DFT results

We ran HSE06 on Sr2Zn3Cd5 (P-4m2) and found that its mean density of states in a window of roughly ±0.2 eV centred on EF is 0.438 states/eV per atom.
When VZrCN (R3m) (+0.5% uniaxial strain along [0001]) is calculated with r²SCAN, the mean density of states in a window of roughly ±0.2 eV centred on EF is 0.437 states/eV per atom, the mean magnitude of the group velocity on the Fermi surface is 4.073 10⁵ m/s, the elastic strain energy is 0.318 meV/atom and the uniaxial stress (tension positive) is 2.127 GPa.